First-principles data

* V4MoFe3 in Pmmm: r²SCAN plasma frequency 4.86 eV, rms Fermi velocity 4.07 ×10⁵ m/s, resistivity times mean free path 9.09 ×10⁻¹⁶ Ω m², lowest plasma frequency 4.61 eV, highest plasma frequency 5.00 eV, resistivity times mean free path along best axis 8.45 ×10⁻¹⁶ Ω m²
* Ag1 In8 Pt6 in R-3: r²SCAN plasma frequency 5.06 eV, rms Fermi velocity 8.47 ×10⁵ m/s, resistivity times mean free path 17.0 ×10⁻¹⁶ Ω m², lowest plasma frequency 4.58 eV, highest plasma frequency 5.28 eV, resistivity times mean free path along best axis 16.0 ×10⁻¹⁶ Ω m²
* Ga6 Hf5 Zr5 in Amm2: r²SCAN plasma frequency 2.34 eV, rms Fermi velocity 2.43 ×10⁵ m/s, resistivity times mean free path 23.2 ×10⁻¹⁶ Ω m², lowest plasma frequency 1.93 eV, highest plasma frequency 2.87 eV, resistivity times mean free path along best axis 16.0 ×10⁻¹⁶ Ω m²
* Ag2 Ca3 Pt1 in Cmmm: r²SCAN plasma frequency 5.02 eV, rms Fermi velocity 5.90 ×10⁵ m/s, resistivity times mean free path 13.0 ×10⁻¹⁶ Ω m², lowest plasma frequency 4.93 eV, highest plasma frequency 5.12 eV, resistivity times mean free path along best axis 12.0 ×10⁻¹⁶ Ω m²